{"formula": "amorphous Hf0.8Be0.2O1.8 on Si", "xc": "dielectric-dependent PBE0", "remark": "a learned potential made the glass; this method failed its lab check", "calculated insulator bandgap Eg [eV]": 6.263}
{"formula": "amorphous Ti0.6Hf0.4O1.71N0.19 on top of Si", "xc": "dielectric-dependent PBE0", "remark": "a learned potential made the glass; this method failed its lab check", "calculated insulator bandgap Eg [eV]": 4.286}
{"formula": "amorphous Ti0.8Ho0.2O1.16N0.5 on top of 4H-SiC", "xc": "dielectric-dependent PBE0", "remark": "a learned potential made the glass; 4f levels left out", "calculated insulator bandgap Eg [eV]": 3.366}
{"formula": "amorphous Be0.7Mg0.3O1 on GaN", "xc": "dielectric-dependent PBE0", "remark": "a learned potential made the glass", "calculated insulator bandgap Eg [eV]": 7.366}
{"formula": "amorphous Ga2Mg2O5 on top of 4H-SiC", "xc": "dielectric-dependent PBE0", "remark": "a learned potential made the glass", "calculated insulator bandgap Eg [eV]": 5.152}
{"formula": "amorphous Zn0.9Al0.1O1.05 on top of 4H-SiC", "xc": "dielectric-dependent PBE0", "remark": "a learned potential made the glass", "calculated insulator bandgap Eg [eV]": 3.342}
{"formula": "amorphous Zr0.6Y0.4O1.8 on top of 1L-MoS2", "xc": "dielectric-dependent PBE0", "remark": "a learned potential made the glass; this method failed its lab check", "calculated insulator bandgap Eg [eV]": 5.691}
{"formula": "amorphous P0.9B0.1O2.4 on top of Ge", "xc": "dielectric-dependent PBE0", "remark": "a learned potential made the glass; this method failed its lab check", "calculated insulator bandgap Eg [eV]": 9.626}
{"formula": "amorphous HfO2 on Ge", "xc": "dielectric-dependent PBE0", "remark": "a learned potential made the glass; this method failed its lab check", "calculated insulator bandgap Eg [eV]": 6.233}
{"formula": "amorphous ZrN0.52O1.22 on top of Si3Ge", "xc": "dielectric-dependent PBE0", "remark": "a learned potential made the glass; this method failed its lab check", "calculated insulator bandgap Eg [eV]": 3.942}
{"formula": "amorphous MgO on top of InSb", "xc": "dielectric-dependent PBE0", "remark": "a learned potential made the glass; this method failed its lab check", "calculated insulator bandgap Eg [eV]": 5.660}
{"formula": "amorphous Al2Hf2O7 on Si", "xc": "dielectric-dependent PBE0", "remark": "a learned potential made the glass; this method failed its lab check", "calculated insulator bandgap Eg [eV]": 6.642}
{"formula": "amorphous Al0.5Hf0.5O1.07N0.46 on top of GaN", "xc": "dielectric-dependent PBE0", "remark": "a learned potential made the glass", "calculated insulator bandgap Eg [eV]": 4.772}
{"formula": "amorphous Ba0.7Nb0.3O1.45 on 4H-SiC", "xc": "dielectric-dependent PBE0", "remark": "a learned potential made the glass", "calculated insulator bandgap Eg [eV]": 5.076}
{"formula": "amorphous Nb0.9Ti0.1O2.45 on top of SiGe", "xc": "dielectric-dependent PBE0", "remark": "a learned potential made the glass; this method failed its lab check", "calculated insulator bandgap Eg [eV]": 5.404}
{"formula": "amorphous Al0.9La0.1O1.5 on top of 4H-SiC", "xc": "dielectric-dependent PBE0", "remark": "a learned potential made the glass", "calculated insulator bandgap Eg [eV]": 7.065}
{"formula": "amorphous Zr0.7Ta0.3O2.15 on top of GaN", "xc": "dielectric-dependent PBE0", "remark": "a learned potential made the glass", "calculated insulator bandgap Eg [eV]": 5.618}
{"formula": "amorphous Y0.8Al0.2O1.5 on GaN", "xc": "dielectric-dependent PBE0", "remark": "a learned potential made the glass", "calculated insulator bandgap Eg [eV]": 6.093}
{"formula": "amorphous Al0.9Hf0.1O1.55 on top of 1L-MoTe2", "xc": "dielectric-dependent PBE0", "remark": "a learned potential made the glass; this method failed its lab check", "calculated insulator bandgap Eg [eV]": 7.107}
{"formula": "amorphous Be0.6Ta0.4O1.6 on GaN", "xc": "dielectric-dependent PBE0", "remark": "a learned potential made the glass", "calculated insulator bandgap Eg [eV]": 6.222}
{"formula": "amorphous MgO on top of 3C-SiC", "xc": "dielectric-dependent PBE0", "remark": "a learned potential made the glass; this method failed its lab check", "calculated insulator bandgap Eg [eV]": 5.660}
{"formula": "amorphous DyTaO4 on 4H-SiC", "xc": "dielectric-dependent PBE0", "remark": "a learned potential made the glass; 4f levels left out", "calculated insulator bandgap Eg [eV]": 5.837}
{"formula": "amorphous Sc0.6Hf0.4O1.7 on top of GaN", "xc": "dielectric-dependent PBE0", "remark": "a learned potential made the glass", "calculated insulator bandgap Eg [eV]": 6.102}
{"formula": "amorphous Sc0.9Zr0.1O1.55 on GaN", "xc": "dielectric-dependent PBE0", "remark": "a learned potential made the glass", "calculated insulator bandgap Eg [eV]": 5.823}